Relaxed structures from a DFT study of Cd on In's site in InAlP2 (P-4m2)

They can include metastable forms and reference structures, such as a clean host or a free molecule. Learned potentials proposed many of the starting structures, and made any amorphous part.

A periodic cell (Al12CdIn11P24, charge -1), relaxed in r2SCAN:
48
Lattice="-4.0164 -8.0328 -5.6938 4.0164 -8.0328 5.6938 -8.0328 4.0164 5.6938" pbc="T T T"
Al -6 -6.011 -2.855
Al -2.03 -10.055 -2.847
Al -2.026 -6.009 -2.848
P -1.998 -12.064 -1.555
P -6.028 -8.03 -1.559
P -2.005 -8.031 -1.56
P -6.025 -4.008 -1.547
P -2 -4.004 -1.548
In 0.002 -12.082 0.018
In -4.014 -8.03 -0.013
In -0.004 -8.031 -0.002
Cd -12.043 -4.017 -0.003
In -8.06 -4.013 -0.024
In -4.011 -4.003 -0.002
In 0.005 -3.984 0.018
P -4.009 -10.038 1.536
P -0.003 -10.043 1.537
P -8.044 -6.017 1.549
P -4.02 -6.022 1.547
P -0.01 -6.019 1.539
P 0.005 -14.055 1.57
P -8.04 -2.011 1.551
P -4.012 -1.997 1.555
P 0.001 -2.01 1.573
Al -6.017 -10.064 2.84
Al -2.004 -10.042 2.84
Al 1.998 -10.023 2.85
Al -6.034 -6.031 2.84
Al -2.009 -6.029 2.845
Al 1.993 -6.048 2.849
Al -6.027 -2.004 2.84
Al -1.987 -2.017 2.844
P -6.022 -12.052 4.111
P -6.03 -8.042 4.129
P -2.013 -8.037 4.138
P 2.012 -8.036 4.117
P -6.025 -4.019 4.134
P -2.011 -4.026 4.146
P -6.025 0.004 4.134
In -4.022 -8.035 5.69
In 0.032 -8.034 5.663
In -4.018 -4.021 5.699
In 0.011 -4.028 5.69
In -4.016 0.003 5.691
P -4.018 -6.03 7.244
P 0.015 -6.038 7.237
P -4.023 -2.007 7.241
Al -1.992 -6.009 8.534

A periodic cell (Al12CdIn11P24, charge +1, atomic moments summing to 1.1 μB), relaxed in r2SCAN:
48
Lattice="-4.0164 -8.0328 -5.6938 4.0164 -8.0328 5.6938 -8.0328 4.0164 5.6938" pbc="T T T"
Al -1.994 -10.035 -2.822
Al -6.054 -6.027 -2.82
Al -2.003 -6.025 -2.823
P -2.001 -12.063 -1.552
P -6.034 -8.031 -1.54
P -2.011 -8.031 -1.535
P -6.059 -4.012 -1.541
P -2.035 -4.008 -1.542
In -4.009 -12.051 -0.003
In -4.023 -8.03 0.004
In -8.08 -4.015 0.025
In -4.04 -4.015 0.021
P 0 -10.059 1.549
P -3.997 -10.043 1.539
P 0.009 -6.01 1.544
P -0.011 -14.056 1.611
P -8.042 -6.028 1.557
P -4.016 -6.027 1.556
P -8.049 -2.001 1.551
P -4.024 -2.004 1.555
P -0.007 -2.008 1.612
Al -6.01 -10.039 2.816
Al -2.007 -10.05 2.847
Al -6.024 -6.021 2.844
Al -1.999 -6.013 2.841
Al -6.038 -2.01 2.843
Al -2.031 -2.006 2.875
P -6.033 -12.056 4.076
P -6.004 -8.042 4.121
P -1.98 -8.031 4.12
P 2.008 -8.037 4.077
P -6.019 -4.016 4.132
P -2.002 -4.022 4.145
P -6.029 0.004 4.123
Cd -8.026 -12.047 5.684
In -8.011 -8.07 5.665
In -3.993 -8.04 5.682
In 0.039 -8.04 5.699
In -8.023 -4.02 5.673
In -4.016 -4.015 5.686
In -8.033 0.04 5.666
In -4.03 0.012 5.69
P -4.015 -6.032 7.218
P 0.009 -6.028 7.23
P -4.002 -2 7.222
Al -6.01 -6.046 8.513
Al -2.012 -6.036 8.505
Al -5.996 -1.996 8.51

A periodic cell (Al12CdIn11P24, atomic moments summing to 0.5 μB), relaxed in r2SCAN:
48
Lattice="-4.0164 -8.0328 -5.6938 4.0164 -8.0328 5.6938 -8.0328 4.0164 5.6938" pbc="T T T"
Al -6.039 -6.031 -2.832
P -2.01 -12.068 -1.563
P -6.021 -4.016 -1.553
P -2.016 -3.998 -1.554
P -6.034 -8.033 -1.536
P -2.003 -8.026 -1.541
In -8.042 -8.027 0.01
In -4.016 -8.03 0.002
In -8.051 -4.012 -0.02
In -4.021 -4.009 0.005
P -0.006 -10.061 1.538
P -4.009 -10.044 1.533
P -4.023 -6.021 1.549
P -0.006 -6.001 1.543
P -8.031 -2.009 1.549
P 0.002 -14.067 1.608
P -8.032 -6.014 1.552
P -4.02 -1.999 1.551
P -0.003 -2 1.617
Al -6.01 -10.064 2.836
Al -2.015 -10.05 2.84
Al -6.029 -6.027 2.846
Al -2.018 -6.027 2.843
Al -6.028 -2.004 2.843
Al -10.022 -6.019 2.863
Al -10.022 -2.004 2.859
Al -2.029 -2.006 2.87
P -6.012 -12.052 4.118
P -6.018 -8.046 4.126
P -2.011 -8.039 4.127
P 1.992 -8.038 4.112
P -6.017 -4.015 4.135
P -2.009 -4.027 4.143
P -6.018 0.012 4.129
In -8.027 -8.079 5.666
In -4.014 -8.036 5.689
In 0.014 -8.038 5.665
In -8.022 -4.016 5.682
In -4.016 -4.018 5.699
In 0.005 -4.026 5.692
In -8.028 0.049 5.664
P -4.012 -6.029 7.237
P 0.009 -6.039 7.228
P -4.012 -2.006 7.241
Al -6.025 -6.013 8.523
Al -1.994 -6.005 8.527
Al -6.022 -2.027 8.525
Cd -4.02 -4.015 11.337

A periodic cell (Al24CdIn23P48, charge -1), relaxed in r2SCAN:
96
Lattice="0 8.0328 11.3876 8.0328 -12.0491 0 8.0328 12.0491 0" pbc="T T T"
In 8.035 -8.062 0.025
In 4.01 -4.009 0.002
In 8.035 -4.016 0.007
In 12.059 -4.009 0.002
Cd 0.004 0.003 0.003
In 4.011 4.008 0
In 8.035 4.014 0
In 12.058 4.008 -0.001
In 8.035 8.063 0.027
P 4.009 2 1.55
P 8.034 2.002 1.548
P 4.018 6.023 1.547
P 8.034 6.018 1.548
P 12.05 6.022 1.547
P 8.034 -10.043 1.565
P 8.034 -6.022 1.552
P 4.008 -2.001 1.55
P 8.033 -2.004 1.555
P 12.059 -2.001 1.55
P 12.058 2.001 1.55
P 8.033 10.046 1.566
Al 6.024 -6.022 2.85
Al 10.041 -6.021 2.849
Al 6.015 -2.007 2.844
Al 10.049 -2.006 2.844
Al 1.983 2.019 2.84
Al 6.018 2.004 2.839
Al 10.047 2.005 2.838
Al 14.082 2.019 2.84
Al 6.026 6.02 2.847
Al 10.04 6.02 2.847
Al 6.049 10.032 2.843
Al 10.016 10.031 2.842
P 6.027 -4.013 4.145
P 10.043 -4.012 4.144
P 2.009 0.001 4.135
P 6.027 0.001 4.143
P 10.043 0.002 4.141
P 14.061 0.003 4.136
P 2.018 4.023 4.149
P 6.029 4.008 4.14
P 10.043 4.009 4.14
P 6.019 8.022 4.149
P 10.051 8.023 4.149
P 14.054 4.023 4.15
In 8.035 -4.017 5.702
In 4.007 0.001 5.687
In 8.035 -0.005 5.697
In 12.061 0.001 5.686
In 0.003 4.024 5.695
In 4.023 4.02 5.696
In 8.036 4.016 5.695
In 12.048 4.02 5.696
In 4.018 8.028 5.703
In 8.035 8.031 5.689
In 12.052 8.028 5.704
In 8.035 12.049 5.686
P 8.034 -6.028 7.248
P 8.033 -2.007 7.246
P 4.019 2.007 7.244
P 8.033 2.009 7.246
P 12.048 2.007 7.244
P 4.023 6.017 7.246
P 8.034 6.024 7.247
P 12.044 6.018 7.246
P 4.02 10.048 7.236
P 8.033 10.04 7.242
P 12.047 10.047 7.237
P 8.033 14.055 7.243
Al 6.016 -2.032 8.547
Al 10.048 -2.031 8.547
Al 6.024 2.002 8.548
Al 10.041 2.001 8.548
Al 6.024 6.028 8.546
Al 10.041 6.028 8.546
Al 6.023 10.038 8.538
Al 10.042 10.037 8.538
Al 6.024 14.063 8.544
Al 10.04 14.063 8.544
Al 2.015 6.046 8.55
Al 14.051 6.045 8.55
P 6.034 -0.007 9.836
P 10.036 -0.007 9.836
P 2.003 4.02 9.837
P 6.028 4.015 9.839
P 10.043 4.015 9.839
P 14.067 4.02 9.838
P 2.001 8.033 9.818
P 6.026 8.035 9.841
P 10.044 8.034 9.841
P 14.071 8.032 9.819
P 6.026 12.048 9.835
P 10.043 12.048 9.834
In 3.981 8.033 11.362
In 8.035 8.031 11.382
In 12.089 8.033 11.362

A periodic cell (Al24CdIn23P48, atomic moments summing to 0.6 μB), relaxed in r2SCAN:
96
Lattice="0 8.0328 11.3876 8.0328 -12.0491 0 8.0328 12.0491 0" pbc="T T T"
In 4.015 -4.01 0.001
In 12.055 -4.01 0
In 8.035 8.085 0.001
P 8.036 -6.046 1.545
P 4.014 -2.002 1.549
P 4.015 2.001 1.549
P 8.035 2.008 1.541
P 12.057 1.999 1.547
P 4.02 6.021 1.545
P 8.034 6.039 1.54
P 12.052 6.021 1.544
P 8.037 -10.057 1.583
P 8.035 -2.008 1.551
P 12.057 -2.002 1.55
P 8.034 10.056 1.585
Al 6.024 -6.03 2.842
Al 10.045 -6.029 2.842
Al 6.019 -2.008 2.841
Al 10.048 -2.01 2.84
Al 2.003 2.011 2.846
Al 6.024 2.008 2.835
Al 10.045 2.005 2.833
Al 14.067 2.008 2.845
Al 6.026 6.027 2.84
Al 10.042 6.026 2.838
Al 6.033 10.041 2.849
Al 10.035 10.043 2.847
P 6.026 -4.019 4.137
P 10.046 -4.019 4.137
P 2.016 0.003 4.145
P 6.029 0.001 4.138
P 10.041 0.001 4.138
P 14.059 0.002 4.145
P 2.019 4.021 4.148
P 6.03 4.014 4.135
P 10.042 4.011 4.132
P 14.056 4.019 4.146
P 6.024 8.026 4.144
P 10.048 8.025 4.141
In 8.036 -8.026 5.689
In 8.036 -4.02 5.687
In 4.018 0 5.691
In 8.035 -0.006 5.691
In 12.053 0 5.687
In 4.027 4.018 5.692
In 8.037 4.017 5.686
In 12.045 4.016 5.687
In 4.019 8.031 5.694
In 8.037 8.031 5.685
In 12.051 8.03 5.692
In 8.037 12.05 5.688
P 8.034 -6.023 7.244
P 8.036 -2.014 7.24
P 4.024 2.007 7.246
P 8.036 2.007 7.243
P 12.049 2.007 7.243
P 4.025 6.021 7.24
P 8.034 6.02 7.242
P 12.044 6.017 7.238
P 4.022 10.046 7.235
P 8.034 10.038 7.24
P 12.049 10.04 7.237
P 8.035 14.061 7.243
Al 6.02 -2.033 8.536
Al 10.05 -2.032 8.536
Al 6.028 2.002 8.544
Al 10.042 2.003 8.541
Al 2.016 6.046 8.54
Al 6.026 6.026 8.542
Al 10.04 6.027 8.54
Al 14.049 6.045 8.537
Al 6.025 10.038 8.536
Al 10.042 10.037 8.535
Al 6.025 14.065 8.54
Al 10.043 14.065 8.541
P 6.031 -0.014 9.833
P 10.044 -0.012 9.832
P 2.01 4.027 9.835
P 6.029 4.013 9.838
P 10.043 4.013 9.837
P 14.062 4.027 9.836
P 2.006 8.034 9.819
P 6.025 8.034 9.836
P 10.048 8.032 9.836
P 14.069 8.03 9.819
P 10.048 12.05 9.83
P 6.025 12.052 9.831
Cd 8.036 -4.016 11.36
In 8.038 -0.05 11.386
In 8.036 4.008 11.386
In 3.988 8.033 11.362
In 8.036 8.031 11.371
In 12.085 8.031 11.361
In 4.016 12.042 11.385
In 12.056 12.041 11.385
In 8.036 12.058 11.375

A periodic cell (Al12CdIn11P24, charge +1, net moment 2 μB), relaxed in HSE06:
48
Lattice="-4.0164 -8.0328 -5.6938 4.0164 -8.0328 5.6938 -8.0328 4.0164 5.6938" pbc="T T T"
Al -6.056 -6.025 -2.819
Al -1.995 -6.026 -2.818
P -2.003 -12.061 -1.547
P -6.031 -8.028 -1.536
P -2.009 -8.033 -1.534
P -6.07 -4.012 -1.533
P -2.035 -4.007 -1.537
In -4.009 -12.049 -0.002
In -4.02 -8.028 0.003
In -8.092 -4.012 0.028
In -4.042 -4.017 0.018
P -0.002 -10.069 1.544
P -3.999 -10.04 1.534
P -8.04 -6.027 1.547
P 0.009 -6 1.543
P -8.046 -1.996 1.546
P -4.023 -2.007 1.549
P -0.007 -14.062 1.617
P -4.014 -6.027 1.551
P -0.007 -2.003 1.617
Al -6.013 -10.032 2.813
Al -6.023 -6.021 2.842
Al -2.001 -6.012 2.846
Al -6.035 -2.01 2.845
Al -2.01 -10.05 2.85
Al -10.021 -6.02 2.87
Al -2.034 -2.004 2.878
P -6.045 -12.056 4.065
P -6.006 -8.039 4.128
P -1.967 -8.032 4.129
P 2.017 -8.037 4.064
P -6.026 -4.017 4.138
P -6.031 0.003 4.134
P -2.003 -4.02 4.152
Cd -8.024 -12.046 5.688
In -8.014 -8.08 5.66
In -3.991 -8.04 5.676
In 0.052 -8.04 5.703
In -8.027 -4.018 5.68
In -4.018 -4.02 5.682
In -8.037 0.046 5.665
In -4.027 0.008 5.689
P -4.015 -6.034 7.211
P 0.007 -6.027 7.227
P -4.001 -2.007 7.213
Al -6.008 -6.054 8.509
Al -2.016 -6.045 8.504
Al -5.992 -1.988 8.506

A periodic cell (Al12CdIn11P24, net moment 1 μB), relaxed in HSE06:
48
Lattice="-4.0164 -8.0328 -5.6938 4.0164 -8.0328 5.6938 -8.0328 4.0164 5.6938" pbc="T T T"
Al -6.041 -6.024 -2.831
P -2.013 -12.069 -1.557
P -2.015 -3.995 -1.552
P -6.032 -8.029 -1.536
P -2.003 -8.028 -1.539
P -6.022 -4.012 -1.541
In -8.039 -8.032 0.013
In -4.015 -8.029 0.001
In -8.056 -4.011 -0.02
In -4.016 -4.011 0.005
P -0.005 -10.075 1.526
P -4.011 -10.039 1.53
P -8.032 -6.014 1.544
P -4.019 -6.023 1.545
P -0.006 -5.988 1.533
P -8.031 -2.008 1.542
P -4.021 -1.998 1.543
P 0.005 -14.083 1.611
P -0.001 -1.988 1.618
Al -6.013 -10.066 2.838
Al -2.014 -10.051 2.838
Al -6.028 -6.027 2.846
Al -2.015 -6.026 2.846
Al -6.027 -2.003 2.844
Al -10.018 -6.021 2.866
Al -10.018 -2.004 2.864
Al -2.031 -2.005 2.87
P -6.016 -12.053 4.119
P -6.02 -8.046 4.131
P -2.015 -8.041 4.134
P 1.998 -8.038 4.113
P -6.022 -4.015 4.141
P -6.016 0.014 4.136
P -2.01 -4.024 4.15
In -8.03 -8.095 5.663
In -4.017 -8.031 5.69
In 0.019 -8.038 5.66
In -8.025 -4.015 5.688
In -4.018 -4.022 5.699
In 0.004 -4.025 5.696
In -8.03 0.06 5.661
P -4.013 -6.028 7.238
P 0.01 -6.044 7.221
P -4.015 -2.013 7.237
Al -6.027 -6.01 8.524
Al -1.992 -6.005 8.528
Al -6.025 -2.028 8.528
Cd -4.018 -4.014 11.32

A periodic cell (Al12CdIn11P24, charge -1), relaxed in HSE06:
48
Lattice="-4.0164 -8.0328 -5.6938 4.0164 -8.0328 5.6938 -8.0328 4.0164 5.6938" pbc="T T T"
Al -5.999 -6.01 -2.855
Al -2.028 -10.06 -2.849
Al -2.028 -6.005 -2.848
P -1.993 -12.069 -1.551
P -6.024 -8.029 -1.553
P -2.001 -8.032 -1.564
P -6.028 -4.008 -1.538
P -1.988 -3.998 -1.546
In -0.002 -12.091 0.022
In -4.006 -8.027 -0.016
In -0.007 -8.034 0
In -8.065 -4.009 -0.023
In -4.004 -4.007 -0.009
In 0.001 -3.974 0.027
P -4.012 -10.034 1.528
P -0.006 -10.049 1.529
P -8.042 -6.019 1.541
P -4.022 -6.02 1.542
P -0.009 -6.018 1.53
P -8.04 -2.008 1.549
P -4.01 -2.005 1.547
P 0.005 -14.067 1.567
P 0.002 -1.996 1.571
Al -6.015 -10.067 2.845
Al -2.006 -10.042 2.84
Al 1.996 -10.019 2.847
Al 1.994 -6.051 2.845
Al -6.035 -6.03 2.844
Al -2.008 -6.029 2.843
Al -6.025 -2.001 2.841
Al -1.986 -2.018 2.844
P -6.03 -12.054 4.12
P -6.037 -8.043 4.136
P -2.013 -8.036 4.145
P 2.02 -8.035 4.12
P -6.028 -4.015 4.14
P -6.035 0.008 4.141
P -2.018 -4.026 4.153
Cd -8.029 -12.049 5.691
In -4.025 -8.036 5.689
In 0.037 -8.039 5.661
In -4.021 -4.024 5.703
In 0.012 -4.027 5.688
In -4.018 0.001 5.688
P -4.017 -6.034 7.243
P 0.016 -6.041 7.227
P -4.019 -2.006 7.236
Al -1.989 -6.006 8.535

A periodic cell (Al12CdIn11P24, charge +1, net moment 2 μB), relaxed in DD-RSH-CAM:
48
Lattice="-4.0164 -8.0328 -5.6938 4.0164 -8.0328 5.6938 -8.0328 4.0164 5.6938" pbc="T T T"
Al -6.058 -6.024 -2.817
Al -1.994 -6.025 -2.816
P -2.003 -12.062 -1.553
P -6.031 -8.028 -1.542
P -2.008 -8.033 -1.54
P -6.07 -4.011 -1.537
P -2.035 -4.007 -1.542
In -4.008 -12.049 -0.002
In -4.019 -8.027 0.002
In -8.093 -4.012 0.028
In -4.042 -4.017 0.018
P -0.003 -10.069 1.549
P -3.997 -10.039 1.539
P 0.008 -6 1.548
P -0.008 -14.057 1.629
P -8.04 -6.028 1.554
P -4.014 -6.027 1.556
P -8.047 -1.996 1.552
P -4.024 -2.008 1.556
P -0.007 -2.009 1.628
Al -6.011 -10.031 2.813
Al -6.022 -6.02 2.842
Al -2.001 -6.012 2.846
Al -6.036 -2.01 2.845
Al -2.01 -10.05 2.851
Al -10.02 -6.021 2.872
Al -2.036 -2.005 2.88
P -6.041 -12.056 4.055
P -6.005 -8.038 4.121
P -1.967 -8.032 4.122
P 2.011 -8.037 4.053
P -6.025 -4.017 4.133
P -2.003 -4.021 4.147
P -6.03 0.002 4.127
Cd -8.025 -12.046 5.688
In -8.013 -8.081 5.659
In -3.991 -8.04 5.676
In 0.052 -8.041 5.703
In -8.026 -4.018 5.679
In -4.018 -4.02 5.683
In -8.036 0.047 5.664
In -4.028 0.008 5.688
P -4.016 -6.035 7.217
P 0.007 -6.028 7.232
P -4 -2.006 7.218
Al -6.009 -6.055 8.508
Al -2.015 -6.045 8.502
Al -5.992 -1.987 8.504

A periodic cell (Al12CdIn11P24, net moment 1 μB), relaxed in DD-RSH-CAM:
48
Lattice="-4.0164 -8.0328 -5.6938 4.0164 -8.0328 5.6938 -8.0328 4.0164 5.6938" pbc="T T T"
Al -6.042 -6.024 -2.829
P -2.014 -12.07 -1.563
P -2.015 -3.993 -1.558
P -6.033 -8.029 -1.541
P -2.002 -8.028 -1.545
P -6.021 -4.011 -1.546
In -8.04 -8.031 0.013
In -4.015 -8.029 0
In -8.056 -4.011 -0.021
In -4.016 -4.011 0.005
P -0.006 -10.076 1.531
P -4.011 -10.038 1.534
P -8.032 -6.013 1.55
P -0.007 -5.988 1.538
P -8.031 -2.008 1.548
P -4.021 -1.998 1.548
P 0.005 -14.077 1.623
P -4.02 -6.023 1.551
P -0.001 -1.994 1.629
Al -6.012 -10.065 2.837
Al -2.014 -10.051 2.838
Al -6.028 -6.027 2.846
Al -2.016 -6.027 2.847
Al -6.027 -2.003 2.844
Al -10.016 -6.022 2.868
Al -10.016 -2.003 2.866
Al -2.033 -2.006 2.872
P -6.014 -12.053 4.11
P -6.019 -8.046 4.124
P -2.015 -8.041 4.128
P 1.997 -8.038 4.104
P -6.021 -4.014 4.135
P -2.01 -4.026 4.146
P -6.015 0.014 4.129
In -8.03 -8.095 5.661
In -4.017 -8.032 5.69
In 0.019 -8.039 5.659
In -8.024 -4.015 5.688
In -4.018 -4.022 5.7
In 0.004 -4.025 5.696
In -8.03 0.06 5.66
P -4.013 -6.029 7.243
P 0.01 -6.045 7.226
P -4.015 -2.012 7.243
Al -6.028 -6.01 8.523
Al -1.991 -6.005 8.526
Al -6.026 -2.028 8.527
Cd -4.018 -4.015 11.323

A periodic cell (Al12CdIn11P24, charge -1), relaxed in DD-RSH-CAM:
48
Lattice="-4.0164 -8.0328 -5.6938 4.0164 -8.0328 5.6938 -8.0328 4.0164 5.6938" pbc="T T T"
Al -5.999 -6.009 -2.852
Al -2.028 -10.061 -2.846
Al -2.027 -6.004 -2.845
P -1.992 -12.07 -1.556
P -6.024 -8.029 -1.559
P -2 -8.031 -1.571
P -1.987 -3.996 -1.551
P -6.028 -4.007 -1.543
In -0.001 -12.091 0.022
In -4.006 -8.026 -0.017
In -0.007 -8.034 -0.001
Cd -12.044 -4.016 -0.002
In -8.066 -4.009 -0.023
In -4.003 -4.007 -0.009
In 0.002 -3.974 0.027
P -4.011 -10.034 1.533
P -0.007 -10.049 1.534
P -8.043 -6.018 1.547
P -4.023 -6.02 1.548
P -0.01 -6.018 1.535
P 0.005 -14.065 1.576
P -8.041 -2.009 1.555
P -4.01 -2.005 1.553
P 0.002 -1.998 1.58
Al -6.014 -10.066 2.843
Al -2.006 -10.042 2.84
Al 1.994 -10.02 2.845
Al -6.035 -6.03 2.844
Al -2.009 -6.029 2.844
Al 1.993 -6.05 2.844
Al -6.025 -2.001 2.841
Al -1.986 -2.019 2.846
P -6.028 -12.054 4.11
P -6.037 -8.043 4.13
P -2.014 -8.036 4.139
P 2.018 -8.035 4.111
P -6.028 -4.015 4.134
P -2.019 -4.027 4.149
P -6.034 0.008 4.135
In -4.025 -8.036 5.689
In 0.037 -8.039 5.661
In -4.022 -4.024 5.704
In 0.012 -4.027 5.688
In -4.018 0.002 5.688
P -4.017 -6.035 7.249
P 0.018 -6.042 7.232
P -4.019 -2.006 7.242
Al -1.988 -6.007 8.533
